Task: estimate the r²SCAN on HSE06 geometries result for the Mg-P pair (Mg_Si–P_Si) in quartz (silica) [P3₂21] (charge 0, spin 1/2, about C1 symmetry, nucleus: P with 4 O at 1.48 to 1.55 Å, part of the defect, 4.16 Å from the atom with the most spin) (remark: HSE06, which gave the structure, may spread the hole too far; the isotropic part lacks core polarization).
Answer: ³¹P Fermi contact hyperfine constant -0.34 MHz and ³¹P dipolar HFC A_dip (A∥ = A_iso + 2A_dip) 0.35 MHz

Task: estimate the r²SCAN result for an O interstitial (Oᵢ) in iridium monosilicide (IrSi) [Pnma] (other low-energy O position, 2 Si + 1 Ir coordination, distance to nearest ideal Si site 1.39 Å).
Answer: Bader charge on O -1.56 e and oxygen atomic volume V from Bader partitioning 9.8 Å³

Q: What does detailed balance with unit sticking on rev-vdW-DF2 give for Co(0001) with adsorbed CH₃N(CH₃)CHCHN(CH₃)CH₃ (remark: this method missed its lab check on binding energies)?
A: The log10(kd/s⁻¹) for desorption at 200 °C is -0.9, the log10(kd/s⁻¹) for desorption at 300 °C is 2.7 and the log10(kd/s⁻¹) for desorption at 400 °C is 5.2.

Task: estimate the r²SCAN result for a substitutional Nb impurity at the Mg site (Nb_Mg) in B1 magnesium oxide (remark: the spin is unsure).
Answer: Nb local moment for q = 0 (PAW sphere) 2.11 μ_B

Task: estimate the harmonic transition-state theory on rev-vdW-DF2 result for the reaction star-C4* → CCC* + C* on Al/Ni-terminated NiAl(110) (star-C4: three bare carbon atoms around a fourth) (remark: this method missed its lab check on barriers).
Answer: 200 °C forward rate constant, log10(k/s⁻¹) 5.6, 300 °C forward rate constant, log10(k/s⁻¹) 7.0, 400 °C forward rate constant, log10(k/s⁻¹) 7.9 and log10 of the reverse rate coefficient in s⁻¹ per surface site at 300 °C, for unit coverages of the reacting species -4.1

Q: What does HSE06 on r²SCAN geometries give for an O atom (bonded to 1 In and 3 Zn; 3.05 Å from the defect) at interstitial H (charge +1; as a hydroxyl; nearest metals Zn at 2.5 Å, Zn at 2.6 Å, In at 2.7 Å, In at 3.0 Å and Zn at 3.3 Å) in amorphous In-Ga-Zn oxide (In:Ga:Zn = 5:1:6) (remark: such values missed their lab check; a learned potential made the glass; the sign means little, as η is near 1)?
A: The electric quadrupole coupling constant C_Q of the O-17 nucleus is -1.22 MHz.

Task: estimate the LAK with a full core hole on r²SCAN geometries result for an O atom (neighbours Ga at 1.79 Å (which has 4 O), Ga at 1.82 Å (4 O), In at 2.55 Å (4 O); 2.3 Å from the defect) at an O vacancy (charge 0; the missing O was bonded to 2 In and 1 Ga; nearest metals In at 1.0 Å, In at 2.2 Å, Ga at 2.9 Å, Ga at 3.4 Å and Zn at 3.7 Å) in a-InGaZnO₄ (cooling rate 270 K/ps) (spectral broadening 1 eV, measured ZnO peak used as the energy calibration standard) (remark: not checked against measurements; a learned potential made the glass; the structure isn't a minimum in HSE06).
Answer: maximum cross-section σ_max of the 1st of 3 O K-edge absorption peaks 0.97 Mb, O K-edge XAS intensity at the top of peak 2 of 3 (as a cross section) 0.50 Mb and O K-edge XANES intensity at the top of peak 3 of 3 (as a cross section) 0.46 Mb

Q: What does PBE0-D3(BJ)//ωB97X-D3(BJ) give for the reaction RuI₂(CO)(g) → RuI₂(g) + CO(g) (remark: not checked against measurements)?
A: The dissociation energy at 0 K is 1.73 eV.

Q: What does rev-vdW-DF2//r²SCAN+rVV10 give for the reaction PH3(g) → PH2* + H* (dissociative adsorption) at the two atoms of one dimer (bare Si and bare Si) on Si₀.₂₅Ge₀.₇₅(001)-(2×1), clean surface (surface supercell of 2.51 nm²) (remark: r2SCAN+rVV10 missed its lab check on barriers; one random arrangement of the alloy)?
A: The activation energy from the adsorbed state is 0.74 eV, the ΔE‡ measured from the infinitely separated reactants is -0.35 eV and the reverse reaction barrier is 1.68 eV.

Q: What does r²SCAN + T-matrix and Boltzmann transport give for Ga on Be's site in wurtzite BeO [P63mc] (charge +1, no free-carrier scattering, averaged over directions) (remark: this method missed its lab check on dopants that give free carriers; the defect's scattering is probably a little low)?
A: The defect density required to reduce the lattice thermal conductivity by 10% at 300 K is 7.4e+18 cm⁻³ and the defect density required to reduce the lattice thermal conductivity by 50% at 300 K is 9.4e+19 cm⁻³.

Task: estimate the PBEsol result for monoclinic (P21/c) HfO2 with Ce on 12.5% of the cation sites (clamped to the polar phase's (001) plane at 0% biaxial strain, in its own lowest orientation, one quasi-random Hf28Ce4O64 cell) (remark: not checked against measurements).
Answer: smallest pseudocubic lattice constant 5.071 angstrom, length of the middle pseudocubic axis 5.266 angstrom and longest pseudocubic lattice parameter 5.313 angstrom

Task: estimate the RPBE//rev-vdW-DF2 result for MoO2(acac)2 adsorbed on Mo(110) (acac: acetylacetonate) (remark: the same calculation in rev-vdW-DF2 missed its lab check on binding energies; some starts fell apart, so it may be short-lived).
Answer: ΔG_ads (harmonic approximation, 200 °C, 10 Pa) -1.09 eV, ΔG_ads (harmonic approximation, 300 °C, 10 Pa) -0.74 eV and ΔG_ads (harmonic approximation, 400 °C, 10 Pa) -0.38 eV

Task: estimate the HSE06 result for a substitutional Cu dopant (Cu_C) in carbon (C) [Fd3̄m] (total magnetic moment 2 μB for q = +1 and 3 μB for q = 0) (remark: the spin is unsure; such values missed their lab check).
Answer: Franck–Condon relaxation energy in charge state +1 after a vertical transition from charge state 0 0.17 eV, dimensionless Huang–Rhys coupling constant S for the defect relaxing in charge state +1 from its charge 0 geometry 3.8, effective phonon energy ħΩ in charge state +1, along the +1/0 configuration coordinate 45 meV, Franck–Condon relaxation energy in charge state 0 after a vertical transition from charge state +1 0.17 eV, dimensionless Huang–Rhys coupling constant S for the defect relaxing in charge state 0 from its charge +1 geometry 3.8 and effective phonon energy ħΩ in charge state 0, along the +1/0 configuration coordinate 45 meV

Q: What does harmonic transition-state theory on rev-vdW-DF2 give for Si₂Cl₆(ads) → SiCl₂SiCl₃(ads) + Cl(ads) on Si-terminated PtSi(011) (axes b < a < c) (remark: this method missed its lab check on barriers)?
A: The 200 °C forward rate constant, log10(k/s⁻¹) is 8.0, the 300 °C forward rate constant, log10(k/s⁻¹) is 8.7, the 400 °C forward rate constant, log10(k/s⁻¹) is 9.2, the log10 of the reverse rate coefficient in s⁻¹ per surface site at 300 °C, for unit coverages of the reacting species is -4.7 and the log10 of the reaction probability per gas-surface collision at 300 °C is -4.2.

Q: What does r²SCAN give for a Zn atom (bonded to 4 O; 2.79 Å from the defect) at an O vacancy holding one H (charge -1; as H on metal; the missing O was bonded to 1 In and 2 Zn; nearest metals Zn at 1.8 Å, In at 2.1 Å, Zn at 2.8 Å, Zn at 2.8 Å and Zn at 3.0 Å) in a-In–Ga–Zn–O with cation ratio In:Ga:Zn = 1:3:6 (remark: such values missed their lab check; a learned potential made the glass; it may ionize in a larger cell; metals trap two of the electrons, and in HSE06 such forms are almost never as stable as charge +1)?
A: The nuclear quadrupole coupling constant C_Q of ⁶⁷Zn is 17.1 MHz and the quadrupolar asymmetry is 0.17.

Task: estimate the RPBE//rev-vdW-DF2 result for the surface reaction CH₃C(C)CHC(CH)CH₃_ads → CH₃C(CH)CHC(C)CH₂_ads + H_ads on single-crystal Ru(101̄5) (remark: not checked against measurements).
Answer: reaction energy relative to isolated adsorbed species, without coadsorbate interactions -0.63 eV

Q: What does LAK on r²SCAN geometries give for an In atom (neighbours O at 2.09, 2.11, 2.12, 2.15 and 2.20 Å; nearest metal Zn at 3.01 Å; 2.45 Å from the defect) at an O vacancy (charge +2; the missing O was bonded to 2 In and 1 Ga; nearest metals In at 2.2 Å, In at 2.5 Å, Ga at 3.0 Å, Ga at 3.1 Å and In at 3.3 Å) in a-In–Ga–Zn–O with cation ratio In:Ga:Zn = 3:1:2 (remark: such values missed their lab check, which had only other elements; a learned potential made the glass; includes a lasting rearrangement of the glass)?
A: The indium-115 quadrupolar coupling C_Q is 278 MHz and the quadrupolar asymmetry is 0.74.

Q: What does r²SCAN-D4//PBE0-D3(BJ) give for the gas-phase reaction Mo(nPr)F5 → MoF5 + nPr?
A: The BDE_298 is 123.7 kJ mol⁻¹.

Task: estimate the HSE06 result for a singly coordinated O with a dangling bond, bonded to one Si, near the SiO₂/Si(001) interface, interface model 4 (7.4 angstroms inside the SiO₂ (amorphous) from interface 1) (remark: one site in one model; shallow levels aren't counted).
Answer: stable defect charge at EF − EV = 0, with EV that of Si 0.00 e and stable charge q with the Fermi energy at the bottom of the Si conduction band -1 e

Q: What does transition-state theory on rev-vdW-DF2//r²SCAN+rVV10 give for the reaction O-H* + Ru(PhEt)(Et-chd) → O-Ru(Et-chd)(PhEt·H)* (Ru(PhEt)(Et-chd) = (1-ethyl-1,4-cyclohexadiene)(ethylbenzene)ruthenium) on hydroxylated m-ZrO₂(1̄11) with 4.5 bridging OH/nm² (supercell area 1.33 nm², p_gas = 10 Pa) (remark: this method missed its lab check on sticking probabilities; a higher saddle may lie on the way; a lower path may exist; the product can fall back, so it assumes a further step that takes 1 s; with estimated vibrations)?
A: The log10 of the net rate per site in s⁻¹ at 150 °C, for this reaction in the absence of competing ones is -20.0, the log10 of the net rate per site in s⁻¹ at 250 °C, for this reaction in the absence of competing ones is -19.2, the log10 of the net rate per site in s⁻¹ at 350 °C, for this reaction in the absence of competing ones is -18.6 and the log10 of the net rate per site in s⁻¹ at 450 °C, for this reaction in the absence of competing ones is -18.1.

Q: What does PBEsol + non-self-consistent spin-orbit coupling on rescaled r²SCAN geometries give for a free-standing (110) nanofilm (thickness 1.87 nm) of tantalum (Ta) [Im3̄m] (8-layer slab at 300 K, current in the [001] direction) (remark: not checked against measurements)?
A: The ballistic conductance per unit width for a Fermi level shift of -0.2 eV is 42.5 G₀/nm, the ballistic conductance per unit width for a Fermi level shift of -0.1 eV is 41.6 G₀/nm, the ballistic conductance per unit width for a Fermi level shift of +0.1 eV is 38.4 G₀/nm and the ballistic conductance per unit width for a Fermi level shift of +0.2 eV is 36.2 G₀/nm.

Q: What does CCSD(T)//ωB97X-D3(BJ) give for gaseous HfOI2 (name: diiodooxohafnium) (remark: not checked against measurements; probably a little low, as the bonds to iodine come out too short)?
A: The EA (vertical) is 2.11 eV and the anion vertical electron detachment energy (VEDE) is 2.29 eV.

Q: What does ωB97M-V/C-PCM//B3LYP-D4 give for the aqueous cleavage of the Ga-O bond of [Ga(OH)3-OSi(OH)3]⁻ (a cluster model of a silicate of Ga) by HCl (3 further explicit waters, etchant at 1 mol/L, its parts already together, a path on which the metal first binds the new group) (remark: this method missed its lab check; the change with temperature is unreliable; the metal has fewer neighbors than in many solids, so may react far more easily than its film; the metal may hold too few waters; ωB97M-V's barriers on metals are below measured ones; forms with a further bridge, which can be much lower, were left out)?
A: The log₁₀(k_TST/s⁻¹) per bond (80 °C, [preassociated etchant] = 1 M) is 7.0.

Task: estimate the ωB97M-V//ωB97X-D3(BJ) result for the gas-phase dissociation ZnMe(NHtBu) → ZnMe + NHtBu (remark: not checked against measurements).
Answer: dissociation energy at 0 K 3.38 eV